Computed values

Compound; Symmetry; System; Method; Remark; Result
AlSb; F-43m; vacancy on Sb's site, charge +3, no free-carrier scattering, 1e20 defects/cm³, 300 K, relaxation-time approximation; r2SCAN + T-matrix and Boltzmann transport; "this method missed its lab check on dopants that give free carriers; the defect's scattering is probably a little low; a lower structure may have been missed; this charge state may not be the stable one"; "cut-off frequency below which phonon modes account for 50% of the lattice heat conduction 0.83 THz; cutoff phonon mean free path for 50% accumulation of κ_lat 360 nm"
Si; -; Mn(Si) center, charge q = 0, 2S = 3, n_def = 1×10²⁰ cm⁻³, T = 300 K, BTE-RTA; HSE06 (partly with r2SCAN force constants) + T-matrix and Boltzmann transport; "the same calculation in r2SCAN missed its lab check; leaves out scattering by the defect's spin or reorientation; rough, as its electronic state depends on the k-points"; "cut-off frequency below which phonon modes account for 50% of the lattice heat conduction 3.8 THz; cutoff phonon mean free path for 50% accumulation of κ_lat 71 nm"
3C-SiC; No. 216; Ca(C) center, q = +3, S = 1/2, Ca relaxed off-site, no electron-phonon scattering, defect density 1e20 cm⁻³, RTA at 300 K; HSE06 (partly with r2SCAN force constants) + T-matrix and Boltzmann transport; "the same calculation in r2SCAN missed its lab check on dopants that give free carriers; the defect's scattering is probably a little low; leaves out scattering by the defect's spin or reorientation; may not be converged in the phonon mesh; from a small supercell, whose images affect the defect strongly"; "cut-off frequency below which phonon modes account for 50% of the lattice heat conduction 1.9 THz; cutoff phonon mean free path for 50% accumulation of κ_lat 1200 nm"
wurtzite AlN; P63mc; interstitial Fe, charge +2, no free-carrier scattering, 1e20 defects/cm³, 300 K, relaxation-time approximation; r2SCAN + T-matrix and Boltzmann transport; "this method missed its lab check on dopants that give free carriers; the defect's scattering is probably a little low"; "cut-off frequency below which phonon modes account for 50% of the lattice heat conduction 3.5 THz; cutoff phonon mean free path for 50% accumulation of κ_lat 420 nm"
MgO; Fm-3m; 300 K, relaxation-time approximation; r2SCAN + Boltzmann transport (3- and 4-phonon and isotope scattering); -; "cut-off frequency below which phonon modes account for 10% of the lattice heat conduction 1.3 THz; cut-off frequency below which phonon modes account for 50% of the lattice heat conduction 6.5 THz; cut-off frequency below which phonon modes account for 90% of the lattice heat conduction 12 THz"
cubic BAs; F-43m; F on As's site, charge +1, 1 unpaired electron, F relaxed off the site, no free-carrier scattering, 1e20 defects/cm³, 300 K, relaxation-time approximation; PBEsol (partly with r2SCAN force constants) + T-matrix and Boltzmann transport; "the same calculation in r2SCAN missed its lab check on dopants that give free carriers; leaves out scattering by the defect's spin or reorientation; from a small supercell, whose images affect the defect strongly"; "cut-off frequency below which phonon modes account for 50% of the lattice heat conduction 1.6 THz; cutoff phonon mean free path for 50% accumulation of κ_lat 840 nm"
ZnInGaO4; R3m; Ta on Zn's site, ordered model, charge +3, no free-carrier scattering, 1e20 defects/cm³, 300 K, relaxation-time approximation; PBEsol (partly with r2SCAN force constants) + T-matrix and Boltzmann transport; "the same calculation in r2SCAN missed its lab check on dopants that give free carriers; the defect's scattering is probably a little low; the real, disordered material conducts heat much less well"; "cut-off frequency below which phonon modes account for 50% of the lattice heat conduction 1.2 THz; cutoff phonon mean free path for 50% accumulation of κ_lat 270 nm"
β-Ga2O3; C2/m; As on Ga's site, octahedral Ga site, neutral, 1e20 defects/cm³, 300 K, relaxation-time approximation; HSE06 (partly with r2SCAN force constants) + T-matrix and Boltzmann transport; the same calculation in r2SCAN missed its lab check; "cut-off frequency below which phonon modes account for 50% of the lattice heat conduction 2.1 THz; cutoff phonon mean free path for 50% accumulation of κ_lat 77 nm"
zinc-blende InP; F-43m; Sn on P's site, charge -1, no free-carrier scattering, 1e20 defects/cm³, 300 K, relaxation-time approximation; PBEsol (partly with r2SCAN force constants) + T-matrix and Boltzmann transport; "the same calculation in r2SCAN missed its lab check on dopants that give free carriers; the defect's scattering is probably a little low"; "cut-off frequency below which phonon modes account for 50% of the lattice heat conduction 1.1 THz; cutoff phonon mean free path for 50% accumulation of κ_lat 270 nm"
zinc-blende InAs; F-43m; Sc on In's site, neutral, 1e20 defects/cm³, 300 K, relaxation-time approximation; PBEsol (partly with r2SCAN force constants) + T-matrix and Boltzmann transport; "the same calculation in r2SCAN missed its lab check; the host's gap nearly or wholly closes in this functional"; "cut-off frequency below which phonon modes account for 50% of the lattice heat conduction 0.86 THz; cutoff phonon mean free path for 50% accumulation of κ_lat 290 nm"
C; Fd-3m; interstitial As, charge +2, 1 unpaired electron, no free-carrier scattering, 1e20 defects/cm³, 300 K, relaxation-time approximation; PBEsol (partly with r2SCAN force constants) + T-matrix and Boltzmann transport; "the same calculation in r2SCAN missed its lab check on dopants that give free carriers; leaves out scattering by the defect's spin or reorientation; from a small supercell, whose images affect the defect strongly"; "cut-off frequency below which phonon modes account for 50% of the lattice heat conduction 4.7 THz; cutoff phonon mean free path for 50% accumulation of κ_lat 590 nm"
GaAs; -; Ni(i) center, uncharged defects at 1E20/cm3, 300 K, relaxation-time approx.; PBEsol (partly with r2SCAN force constants) + T-matrix and Boltzmann transport; "the same calculation in r2SCAN missed its lab check; rough, as an atom is too loosely held to be harmonic"; "cut-off frequency below which phonon modes account for 50% of the lattice heat conduction 1.2 THz; cutoff phonon mean free path for 50% accumulation of κ_lat 270 nm"
m-HfO2; -; N(O) center, O site with CN = 3, q = -1, defect conc. 1E20/cm3, T = 300 K, relaxation-time approx., excl. free-carrier scattering; HSE06 (partly with r2SCAN force constants) + T-matrix and Boltzmann transport; "the same calculation in r2SCAN missed its lab check on dopants that give free carriers; the defect's scattering is probably a little low; the host's anharmonic force constants fit less well than usual"; "cut-off frequency below which phonon modes account for 50% of the lattice heat conduction 2.3 THz; cutoff phonon mean free path for 50% accumulation of κ_lat 42 nm"
zinc-blende BP; -; Zr(B) center, charge state +1, off-center Zr, free-carrier scattering neglected, defect concentration 1×10²⁰ cm⁻³, 300 K, RTA; PBEsol (partly with r2SCAN force constants) + T-matrix and Boltzmann transport; "the same calculation in r2SCAN missed its lab check on dopants that give free carriers; from a small supercell, whose images affect the defect strongly"; "cut-off frequency below which phonon modes account for 50% of the lattice heat conduction 2.6 THz; cutoff phonon mean free path for 50% accumulation of κ_lat 540 nm"
Ge; -; Ni(i) center, uncharged defects at 1E20/cm3, 300 K, relaxation-time approx.; HSE06 (partly with r2SCAN force constants) + T-matrix and Boltzmann transport; "the same calculation in r2SCAN missed its lab check; rough, as an atom is too loosely held to be harmonic"; "cut-off frequency below which phonon modes account for 50% of the lattice heat conduction 1.1 THz; cutoff phonon mean free path for 50% accumulation of κ_lat 890 nm"
BN; F-43m; Ti on B's site, charge +1, no free-carrier scattering, 1e20 defects/cm³, 300 K, relaxation-time approximation; PBEsol (partly with r2SCAN force constants) + T-matrix and Boltzmann transport; "the same calculation in r2SCAN missed its lab check on dopants that give free carriers; the defect's scattering is probably a little low; from a small supercell, whose images affect the defect strongly"; "cut-off frequency below which phonon modes account for 50% of the lattice heat conduction 11 THz; cutoff phonon mean free path for 50% accumulation of κ_lat 79 nm"